DFT results

hexagonal ordered In₀.₂₅Ga₀.₇₅Te (space group #186), Al substitutional on Ga (AlGa) (site 3 of 3), on 1 of 18 sublattice sites | r²SCAN+D3(BJ) | a 4.126 Å | c-axis lattice parameter 34.46 Å | average distance from the dopant site to its 4 nearest neighbors 2.617 Å | relative change in mean atomic volume 0.079 %
tetragonal BaAuZn₂Ge (space group #107), In substitutional on Au (InAu), on 1 of 5 sublattice sites | HSE06 | substitution energy E_sub 0.5 eV
hexagonal Ni₆Zn₂Ge (space group #189) | r²SCAN+rVV10 | volume per atom 11 Å³ per atom
Fe2CoNi3 (space group Cmmm), (010) surface, 15.7 Å film | r²SCAN+rVV10 | E_vac − EF 4.8 eV
orthorhombic Ca₃VN₃ (space group #63), Cd substitutional on vanadium (Cd_V), on 1 of 4 sublattice sites | r2SCAN | substitution energy E_sub 4.3 eV
hexagonal Lu₅Rh₃ (space group #193), neutral antisite Rh on the Lu sublattice (RhLu) (8-fold site), supercell of 32 atoms, under rhodium-rich conditions | PBEsol | formation energy E_f -1.2 eV
Nb2CoSi2 (space group Immm) | PET-OMat-S (machine-learned potential) | compression modulus 201 GPa
orthorhombic Mg₅AgZn₂ (space group #69), Cu substitutional on Zn (CuZn), on 1 of 8 sublattice sites | rVV10 | electronic DOS in a window of about ±0.4 eV centered on the Fermi energy 0.320 states/eV per atom
cubic Nb₃Rh (space group #225), (110) surface plane, d_slab = 4.5 Å | HSE06 | calculated bandgap 0.0 eV [measured: bulk Nb3Rh (A15, Pm-3n): band gap 0 eV (a metal, no gap)]
δ-AuSn (space group P63/mmc), As substituting for Au, 1 in 16 | r2SCAN | substitution energy E_sub 1.0 eV
Mg5In (space group Amm2) | r2SCAN | a 5.184 Å | b-axis lattice constant 3.209 Å | c-axis lattice parameter 16.31 Å | crystallographic density Dx 2.894 g/cm³ | ⟨dNN⟩ 3.142 Å | shortest nearest-neighbor distance 3.134 Å
orthorhombic TaW₃Se₆Te₂ (space group #25), Bi substitutional on Se (BiSe) (site 1 of 3), 8.33% Bi doping | HSE06+D3(BJ) | electronic DOS in a window of about ±0.4 eV centered on the Fermi energy 0.321 states/eV per atom
monoclinic Pt₅B₂ (space group #15) | PET-OMat-S (machine-learned potential) | E_form -0.2 eV per atom
tetragonal NbSiSb (space group #129), (100) surface plane, d_slab = 7.3 Å | LDA | E_vac − EF 4.6 eV
monoclinic MgSnP₂O₈ (space group #12), Bi substitutional on Sn (BiSn), on 1 of 4 sublattice sites | r2SCAN | a 7.982 Å | b-axis lattice constant 5.293 Å | c-axis lattice parameter 6.606 Å | average distance from the dopant site to its 6 nearest neighbors 2.239 Å | relative change in mean atomic volume 2.095 %
trigonal Hf₃S₃Se₂Te (space group #156), neutral Hf vacancy (VHf) (next to 3 S), 36-atom simulation cell, with respect to the elemental phases | LDA (remark: doubtful: it includes the strain energy of another functional's geometry) | formation energy E_f 4.7 eV